First-principles data

Task: estimate the r²SCAN result for barium metatantalate in P-31m, No. 162 (+1.6% biaxial strain in the (0001) plane) (remark: without LO-TO splitting).
Answer: highest phonon wavenumber at q = 0 (without LO–TO splitting) 757 cm^-1

Q: What does EAM (force field) give for MoWTaTi in Pm, No. 6 (remark: without LO-TO splitting)?
A: The highest phonon wavenumber at q = 0 (without LO–TO splitting) is 274 cm^-1.